DFT results

- rock salt ZnO with Li on 8.33% of the cation sites and B on 8.33% of the cation sites, stress-free, one quasi-random Zn40Li4B4O48 cell: r2SCAN+rVV10 effective coordination of Zn atoms 5.5, mean interatomic distance from Zn to its bonded neighbors 2.103 Å, effective coordination of B atoms 3.0, mean interatomic distance from B to its bonded neighbors 1.393 Å, effective coordination of Li atoms 5.1, mean interatomic distance from Li to its bonded neighbors 2.091 Å
- HfO₂(-111) (monoclinic, fluorinated, 18.3 F/nm²), one impact of a neutral 50 eV Ar atom, incident at 75° from the normal, on a line that passes 0.66 Å from F 1.8 Å above the top and 1.29 Å from F 1.0 Å above the top, slab at 0 K: r2SCAN molecular dynamics (remark: not checked against measurements; one trajectory, not a mean) number of the slab's bonds left broken between the atoms that remain, after relaxing 1, number of new bonds in the slab between the atoms that remain, after relaxing 3
- surface reaction Mo(C₆H₆)₂* → Mo(cyclo[CCHCHCHCHCH])(C₆H₆)* + H* on Mo(110) with a preadsorbed CO coverage of 9.1 per nm², 1.75 nm² surface supercell: rev-vdW-DF2 (remark: this method missed its lab check on clean surfaces' barriers; the barrier may be too low, as DFT didn't follow the whole path; any barrier to entering the layer is left out; DFT didn't follow the whole path) E_TS relative to the gas-phase reactant -1.40 eV
- amorphous InGaZnO_x (In/Ga/Zn molar ratio 2/3/1), O atom (bonded to 1 In, 2 Ga and 1 Zn; 3.67 Å from the defect) at interstitial H (charge -1; as H on metal; nearest metals Ga at 1.9 Å, Ga at 2.0 Å, In at 2.0 Å, Zn at 2.6 Å and In at 3.3 Å): r²SCAN (remark: not checked against measurements; a learned potential made the glass; usually not the lowest form at this charge; without the cell's charged background, about 0.2 eV higher per unit of positive charge; with the core hole its sign may differ) initial-state oxygen 1s core-electron binding energy minus its mean value in the film without defects 0.56 eV, ΔE_B(O 1s, initial state) with respect to the same site in the defect-free cell -0.05 eV
- As dangling bond (backed by two Ga and one Al) with Se in place of the As near the interface of Al2O3 on As-terminated GaAs(001), within GaAs at 1.0 Å from interface 2, formed by Al₂O₃ and the lower GaAs(001) surface terminated by arsenic: HISS (remark: one site in one model; not checked against measurements) passivation reaction energy (negative if exothermic) exchanging atoms with trigonal Se and grey As (Fermi level at mid-gap of GaAs) -0.75 eV
- amorphous InGaZnO_x (In/Ga/Zn molar ratio 4/1/1), Zn atom (neighbours O at 1.95, 1.96, 1.97 and 2.00 Å; nearest metal In at 3.02 Å; 2.5 Å from the defect) at interstitial H (charge +1; as a hydroxyl; nearest metals Zn at 2.5 Å, In at 2.6 Å, In at 2.6 Å, In at 3.3 Å and Zn at 3.4 Å): HSE06 ΔSCF on r2SCAN geometries (remark: not checked against measurements; a learned potential made the glass; without the cell's charged background, about 0.2 eV higher per unit of positive charge) ΔBE(Zn 2p) relative to the Zn mean in the defect-free film -0.26 eV
- HfZrO4 (Pc), N on O's site next to Y on Zr's site, polar orthorhombic phase, Hf and Zr in alternate (001) planes, charge +3, spin 1/2, on the O site with 1 Hf and 2 Zr at a mean 2.11 Å, about C1 symmetry, nucleus: Y with 7 O at 2.09 to 2.77 Å and 1 N at 2.35 Å, part of the defect, 2.35 Å from the atom with the most spin: PBEsol on HSE06 geometries Voronoi spin population of the atom 0.024 electrons
- bare (101) surface of anatase TiO₂, Si atom (bonded to 3 Cl and Si; one of 2 alike) of intact adsorbed Si2Cl6, θ = 0.86 nm⁻²: HSE06 ΔSCF on r2SCAN+rVV10 geometries (remark: its lab check passed, but had no case like this; at best metastable, as a reacted form is lower) E_B(Si 2p3/2) (adsorbate-free surface E_vac = 0, calibrated to one experimental line) 108.93 eV